tetragonal Ag2InN2I in I-4m2, no. 119, (100) slab, film 8.5 angstroms in thickness by DFT-PBEsol => specific surface energy 0.59 J/m²
rhombohedral ordered Cd0.5Zn0.5Se0.5Te0.5 in R3m, no. 160 by HSE06@PBE => calculated energy band gap 1.35 eV
rhombohedral YSc2In2N5 in R-3m, no. 166, Pb replacing In, site fraction 1/6 by DFT-PBEsol => net magnetic moment of the simulation cell (spin only) 0.951 μB, highest spin moment of any atom 0.185 μB
orthorhombic ordered Hf0.5Ti0.5GeO4 in Immm, no. 71 by DFT-HSE06 (remark: doubtful: it includes the strain energy of another functional's geometry) => enthalpy of mixing ΔH_mix from the Cmmm end members HfGeO4 and TiGeO4 5.576 meV atom⁻¹
orthorhombic cesium strontium chloride (CsSrCl3) in Cmcm, no. 63, (110) slab, film 12.4 angstroms in thickness by MACE-MPA-0 (machine-learned potential) => specific surface energy 0.26 J/m²
orthorhombic TiNiSi in Pnma by DFT-PBE => electronic DOS in a window of about ±0.4 eV centered on the Fermi energy 0.534 states/eV per atom
trigonal ordered W0.5Mo0.5SeTe in P3m1, no. 156, neutral Mo on the Te site (next to 3 Mo), 24-atom host supercell, chemical potentials taken from the elemental phases by rev-vdW-DF2 => energy of formation 4.26 eV
MoRu in P-6m2, (11-20) surface, 8.3 Å film by DFT-PBE => specific surface energy 2.59 J/m²
monoclinic VSeO4 in P21/c, no. 14, neutral O vacancy defect (next to 1 Se and 2 V), supercell of 48 atoms by DFT-PBEsol => net magnetic moment of the simulation cell (spin only) 8 μB, highest spin moment of any atom 0.671 μB
monoclinic ordered TiNiSi0.75Ge0.25 in Pm, no. 6 by SevenNet-l3i5 (machine-learned potential) => incompressibility 165 GPa
monoclinic In4As2NSb in Pm, no. 6 by DFT (LDA) (remark: doubtful: the cell and its end members may not have kept one structure) => enthalpy of mixing ΔH_mix from the Pmm2 end members In4As3Sb and In4N3Sb 68.86 meV atom⁻¹
rhombohedral ordered In0.5Ga0.5Se0.5Te0.5 in R3m, no. 160, freestanding sheet, 1 monolayer by PBE+D3(BJ) => hole effective mass (harmonic mean over directions) 3.606 m_0
tetragonal barium silicide (BaSi2) in I41/amd, no. 141 by DFT-r2SCAN (remark: doubtful: it includes the strain energy of another functional's geometry) => E_form -0.35 eV atom⁻¹; vs measured: BaSi2 (Pnma): formation enthalpy = -36.6 kcal/mol (298 K)
tetragonal Zr4CAs4 in I4/mmm, no. 139, (100) slab, film 7.0 angstroms in thickness by PET-OMat-S (machine-learned potential) => specific surface energy 0.67 J/m²
monoclinic Co2SbAsSe2 in P21, no. 4 by DFT-PBEsol => E_form -0.39 eV atom⁻¹
trigonal ZrSnS2Se2 in P3m1, no. 156, Bi replacing Sn, site fraction 1/4 by DFT (LDA) (remark: doubtful: it includes the strain energy of another functional's geometry) => energy of substitution 1.11 eV